Computed values

- B$_2$CPt$_2$Sm (I4/mmm), element: C, temperature: 1200, vacancies: 2: PET-OMat, by classical dynamics (remark: an upper limit) log₁₀ of the carbon self-diffusion coefficient (or its upper limit) from molecular dynamics with a universal machine-learning potential at 1200 K with 2% of C sites vacant -7.53 cm²/s